Computed values

revPBE run on β-BaZn₂P₂, (101) slab, 3.8 Å film (remark: doubtful: it includes the strain energy of another functional's geometry) finished: surface energy γ = 0.48 J m⁻²
GGA-PBEsol run on B₂Te₅ in I4/m, (100) slab, 7.6 Å film finished: surface energy γ = 0.26 J m⁻²
SevenNet-l3i5 (machine-learned potential) run on CaCuP in P63/mmc, (11-20) surface, 6.1 Å film finished: surface energy γ = 1.04 J m⁻²
LDA run on trigonal Te in P3121, (0001) surface, 9.9 Å film finished: surface energy γ = 0.59 J m⁻²
PET-OMat-S (machine-learned potential) run on MgBC in P6̄m2, (112̄0) slab, 8.5 Å film finished: surface energy γ = 1.36 J m⁻²
MS2 run on L12 AuCu3 in Pm-3m, (111) surface, 6.5 Å film (remark: doubtful: it includes the strain energy of another functional's geometry) finished: surface energy γ = 1.50 J m⁻²
PET-OMat-S+D3(BJ) (machine-learned potential) run on ordered Ga₀.₂Al₀.₈As₀.₂Sb₀.₈ in P1, (010) slab, 8.7 Å film finished: surface energy γ = 0.75 J m⁻²
PET-MAD-S 1.6 (machine-learned potential) run on Si₃CGe₂ in Imm2, (100) slab, 3.6 Å film finished: surface energy γ = 0.98 J m⁻²
GGA-PBE run on InScO3 in R3c, (11-20) surface, 5.5 Å film finished: surface energy γ = 1.21 J m⁻²
SCAN run on ordered In₀.₈Ga₀.₂P₀.₈As₀.₂ in Cm, (010) slab, 8.2 Å film (remark: doubtful: it includes the strain energy of another functional's geometry) finished: surface energy γ = 0.69 J m⁻²
r²SCAN run on PtNiGeSi in P21/m, (010) surface, 7.2 Å film (remark: doubtful: it includes the strain energy of another functional's geometry) finished: surface energy γ = 1.55 J m⁻²
LDA run on ThRhAl in P6̄2m, (101̄0) slab, 18.4 Å film (remark: doubtful: it includes the strain energy of another functional's geometry) finished: surface energy γ = 1.73 J m⁻²
PBE+D3(BJ) run on quartz-type germania, (0001) slab, 7.6 Å film (remark: doubtful: it includes the strain energy of another functional's geometry) finished: surface energy γ = 0.99 J m⁻²
rev-vdW-DF2 run on ordered Mo₀.₅W₀.₅N in P6̄m2, (112̄0) slab, 7.1 Å film (remark: doubtful: it includes the strain energy of another functional's geometry) finished: surface energy γ = 2.35 J m⁻²
r²SCAN run on InGaPAs in Cm, (010) surface, 10.3 Å film finished: surface energy γ = 0.56 J m⁻²
GGA-PBE run on O1-lithium titanium disulfide, (101̄0) slab, 5.9 Å film (remark: doubtful: it includes the strain energy of another functional's geometry) finished: surface energy γ = 0.61 J m⁻²
LDA run on α-SnS in Pnma, (010) surface, 4.0 Å film finished: surface energy γ = 0.48 J m⁻²
GGA-PBE run on BiAs in C2/m, (100) surface, 7.2 Å film (remark: doubtful: it includes the strain energy of another functional's geometry) finished: surface energy γ = 0.12 J m⁻²
BLYP run on cadmium(II) oxide in Fm3̄m, (001) slab, 7.1 Å film (remark: doubtful: it includes the strain energy of another functional's geometry) finished: surface energy γ = 0.28 J m⁻²; vs experiment: CdO (Fm-3m): mean surface energy 0.5 J/m² (rough surface enthalpy from heat of dissolution of powder, heat of solution calorimetry)
RPBE run on cotunnite-type SrH2 in Pnma, (001) surface, 7.2 Å film (remark: doubtful: it includes the strain energy of another functional's geometry) finished: surface energy γ = 0.42 J m⁻²
SevenNet-0 (machine-learned potential) run on cerium monosulfide in Fm3̄m, (110) slab, 16.1 Å film finished: surface energy γ = 1.02 J m⁻²
revPBE run on B2 YAu, (110) slab, 10.2 Å film (remark: doubtful: it includes the strain energy of another functional's geometry) finished: surface energy γ = 0.94 J m⁻²
PET-MAD-S 1.6 (machine-learned potential) run on C54 titanium disilicide, (100) slab, 6.0 Å film finished: surface energy γ = 2.16 J m⁻²
r²SCAN run on TiW₆ in C2/m, (110) slab, 8.6 Å film (remark: doubtful: it includes the strain energy of another functional's geometry) finished: surface energy γ = 3.72 J m⁻²
GGA-PBEsol run on MnZn in Pm3̄m, (110) slab, 8.3 Å film finished: surface energy γ = 1.90 J m⁻²
GGA-PBE run on TiVO4 in P-421m, (100) surface, 9.2 Å film finished: surface energy γ = 0.47 J m⁻²
PET-OMat-S (machine-learned potential) run on titanium(II) sulfide in P6̄m2, (112̄0) slab, 6.4 Å film finished: surface energy γ = 1.43 J m⁻²
LDA run on GaVC₂ in R3m, (112̄0) slab, 8.2 Å film (remark: doubtful: it includes the strain energy of another functional's geometry) finished: surface energy γ = 2.18 J m⁻²
r²SCAN run on half-Heusler yttrium platinum antimonide, (110) slab, 11.5 Å film finished: surface energy γ = 1.24 J m⁻²
GGA-PBE run on fluorite-type nickel disilicide, (110) slab, 3.8 Å film (remark: doubtful: it includes the strain energy of another functional's geometry) finished: surface energy γ = 1.28 J m⁻²
PET-OMat-S (machine-learned potential) run on CuPt-ordered In₀.₅Ga₀.₅Sb, (112̄0) slab, 4.5 Å film finished: surface energy γ = 0.32 J m⁻²
LDA run on Si4C in I-4m2, (100) surface, 5.3 Å film (remark: doubtful: it includes the strain energy of another functional's geometry) finished: surface energy γ = 1.53 J m⁻²